Simulation summary

(101) surface of α-cristobalite SiO$_{2}$ with a single-silanol density of 4.9 nm⁻², Zr atom (in a molecule with no bond to the surface; bonded to 4 N) of intact adsorbed Zr(NMe2)4, coverage 0.61 per nm² by HSE06 ΔSCF on r2SCAN+rVV10 geometries (remark: not checked against measurements; at best metastable, as a reacted form is lower; less sure for a transition metal in a compound) -> core-level Zr 3d5/2 binding-energy shift (relative to Zr bonded to 4 N in gaseous Zr(NMe2)4) 0.82 eV
bare monoclinic-phase ZrO$_{2}$ ($\bar{1}$11) substrate, surface Zr atom (bonded to 6 O, and to Cl of the adsorbate; 1.3 Å below the adsorbate-free surface's top heavy atom; one of 3 alike) beside reacted SiMe2Cl2 (split into C2H6ClSi (on O and Zr) and Cl (on Zr)), coverage 0.75 per nm² by PBEsol ΔSCF on r2SCAN+rVV10 geometries (remark: its lab check passed, but had no case like this; other products may be lower; less sure for a transition metal in a compound) -> core-level Zr 3d5/2 binding-energy shift (relative to the substrate's own line) 0.07 eV
amorphous Ta2O5 with 4.7 OH per nm², Zr atom (in C6H18N3Zr; bonded to 3 N, and to 2 O of the surface) of the adsorbed product of the step O-H* + Zr(NMe2)4 → O-Zr(NMe2)3* + HNMe2, coverage 0.79 per nm² by r2SCAN ΔSCF on r2SCAN+rVV10 geometries (remark: not checked against measurements; one small patch, and a learned potential made the glass; the surface is metastable, as it has a lower form; the product may have lower forms; less sure for a transition metal in a compound) -> core-level Zr 3d5/2 binding-energy shift (relative to Zr bonded to 4 N in gaseous Zr(NMe2)4) 0.10 eV, initial-state part of the Zr 3d5/2 shift (relative to Zr bonded to 4 N in gaseous Zr(NMe2)4) 0.92 eV, final-state (screening) part of the Zr 3d5/2 shift (relative to Zr bonded to 4 N in gaseous Zr(NMe2)4) -0.82 eV
bare monoclinic-phase HfO$_{2}$ ($\bar{1}$11) substrate, Zr atom (bonded to 4 N, and to 2 O of the surface) of intact adsorbed Zr(NMe2)4, coverage 0.76 per nm² by PBEsol ΔSCF on r2SCAN+rVV10 geometries (remark: not checked against measurements; less sure for a transition metal in a compound) -> core-level Zr 3d5/2 binding-energy shift (relative to Zr bonded to 4 N in gaseous Zr(NMe2)4) 0.56 eV
Si$_{3}$N$_{4}$(0001) (β phase, OH: 6.0 nm⁻², NH: 6.0 nm⁻²), Zr atom (in C8H25N4Zr; bonded to 4 N, and to O of the surface) of reacted Zr(NMe2)4 (turned into C8H25N4Zr (with H from the slab, on O)), coverage 0.67 per nm² by PBEsol ΔSCF on r2SCAN+rVV10 geometries (remark: not checked against measurements; the surface is metastable, as it has a lower form; other products may be lower; less sure for a transition metal in a compound) -> core-level Zr 3d5/2 binding-energy shift (relative to Zr bonded to 4 N in gaseous Zr(NMe2)4) 1.06 eV
bare (10$\bar{1}$0) facet of hexagonal wurtzite ZnO, Zr atom (in C9H17N2Zr; bonded to 2 N and 5 C, and to 2 O of the surface) of the adsorbed product of the step ZrCp(NMe2)3 → Zr(C5H5)(NMe2)2* + NMe2*, coverage 0.75 per nm² by HSE06 ΔSCF on r2SCAN+rVV10 geometries (remark: not checked against measurements; the product may have lower forms; less sure for a transition metal in a compound) -> core-level Zr 3d5/2 binding-energy shift (relative to Zr bonded to 3 N and 5 C in gaseous ZrCp(NMe2)3) 1.64 eV